1. LuInSn2 (space group P4/nmm): GGA-PBEsol electronic density of states near the Fermi level (within about 0.2 eV) 0.417 states/eV per atom
2. Ca2Ti2O5 (space group P4/mmm), on the lattice of Sr2Ti2O5: GGA-PBEsol electronic density of states near the Fermi level (within about 0.2 eV) 0.436 states/eV per atom, Hill-averaged shear modulus GH 52.05 GPa, Young's modulus (Voigt–Reuss–Hill average) 135.1 GPa, elastic stiffness coefficient c11 228.9 GPa, elastic stiffness coefficient c12 164.1 GPa, elastic stiffness coefficient c13 45.95 GPa
3. CoCu₈ (space group I4/mmm): GGA-PBEsol electronic density of states near the Fermi level (within about 0.2 eV) 0.706 states/eV per atom, spin polarization near the Fermi level -54.97 %, maximum atom-resolved spin moment 1.103 Bohr magnetons
4. ordered Mg₃Ga₀.₅Al₀.₅ (space group P4/mmm): TPSS electronic density of states near the Fermi level (within about 0.2 eV) 0.391 states/eV per atom
5. molybdenum iron boride (space group P4/mbm), biaxially strained by +2.4% in the (110) plane: GGA-PBEsol electronic density of states near the Fermi level (within about 0.2 eV) 0.559 states/eV per atom, spin polarization near the Fermi level -33.72 %, maximum atom-resolved spin moment 1.657 Bohr magnetons, strain energy 21.21 meV/atom, mean biaxial stress (tension positive) 13.37 GPa
6. epsilon-Ag₃Sn (space group Pmmn), +3% shear deformation between [010] and [001]: r²SCAN electronic density of states near the Fermi level (within about 0.2 eV) 0.269 states/eV per atom, strain energy 1.427 meV/atom, shear stress σs 0.790 GPa
7. Fe₆Co₂PtNi (space group P4mm): WC electronic density of states near the Fermi level (within about 0.2 eV) 0.853 states/eV per atom, spin polarization near the Fermi level -42.11 %, maximum atom-resolved spin moment 2.841 Bohr magnetons
8. CaAg₂GeS₄ (space group I4̄2m), [001] axis strained uniaxially by -1%: GGA-PBEsol electronic density of states near the Fermi level (within about 0.2 eV) 0.016 states/eV per atom, strain energy 0.365 meV/atom, stress along the uniaxial loading direction (positive for tension) -0.500 GPa
9. Co7Cu (space group Fm-3m): WC electronic density of states near the Fermi level (within about 0.2 eV) 1.176 states/eV per atom, spin polarization near the Fermi level -75.02 %, maximum atom-resolved spin moment 1.674 Bohr magnetons
10. Ta3Fe2Au (space group P4/mmm): HSE06 (remark: doubtful: a missing or small moment may come from starting with too little spin, or none) electronic density of states near the Fermi level (within about 0.2 eV) 0.419 states/eV per atom
11. CuInSn (space group P4mm), at p = 1 GPa: GGA-PBEsol electronic density of states near the Fermi level (within about 0.2 eV) 0.407 states/eV per atom
12. Ru3Ni5 (space group Cmmm), on the lattice of Fe3Ni5: TM electronic density of states near the Fermi level (within about 0.2 eV) 1.353 states/eV per atom
13. V₆Pb₂O (space group P3̄m1): r²SCAN electronic density of states near the Fermi level (within about 0.2 eV) 0.599 states/eV per atom
14. Si₂C₃ (space group R3m), at p = 6 GPa: LDA (remark: doubtful: the cells may differ in a second way, such as a distortion that only some of them made, so their differences needn't come from the stated change) electronic density of states near the Fermi level (within about 0.2 eV) 0.059 states/eV per atom
15. cobalt disilicide (space group P6/mmm): LDA electronic density of states near the Fermi level (within about 0.2 eV) 0.960 states/eV per atom, Fermi velocity averaged over the Fermi surface 3.683 10⁵ m/s
16. YTi2Al4 (space group I4/mmm): HSE06 electronic density of states near the Fermi level (within about 0.2 eV) 0.610 states/eV per atom
17. AlB2-type titanium diboride (space group P6/mmm): r²SCAN electronic density of states near the Fermi level (within about 0.2 eV) 0.133 states/eV per atom
18. Y2TiIrSi2 (space group P-4m2): OFR2 electronic density of states near the Fermi level (within about 0.2 eV) 0.672 states/eV per atom, spin polarization near the Fermi level 6.45 %, maximum atom-resolved spin moment 0.288 Bohr magnetons
19. rhombohedral nickel carbide: vdW-DF-cx electronic density of states near the Fermi level (within about 0.2 eV) 0.661 states/eV per atom
20. CoRu₂Sb (space group Fm3̄m): HSE06 electronic density of states near the Fermi level (within about 0.2 eV) 0.274 states/eV per atom, spin polarization near the Fermi level 49.50 %, maximum atom-resolved spin moment 2.238 Bohr magnetons
21. Mg3CdAg2 (space group P4/mmm): HSE06 (remark: doubtful: the k-mesh, or the interpolation on it, may be too coarse) electronic density of states near the Fermi level (within about 0.2 eV) 0.227 states/eV per atom
22. Y2CoNi4Ge3 (space group P-4m2): GGA-PBEsol electronic density of states near the Fermi level (within about 0.2 eV) 0.863 states/eV per atom, spin polarization near the Fermi level -26.45 %, maximum atom-resolved spin moment 1.566 Bohr magnetons
23. ScCu3P2 (space group P-3m1), on the lattice of YCu3P2: r²SCAN electronic density of states near the Fermi level (within about 0.2 eV) 0.083 states/eV per atom, Hill-averaged shear modulus GH 19.24 GPa, Young's modulus (Voigt–Reuss–Hill average) 53.86 GPa, elastic stiffness coefficient c11 179.8 GPa, elastic stiffness coefficient c12 89.26 GPa, elastic stiffness coefficient c13 56.20 GPa
24. In₅N₄P (space group R3m): GGA-PBEsol electronic density of states near the Fermi level (within about 0.2 eV) 0.062 states/eV per atom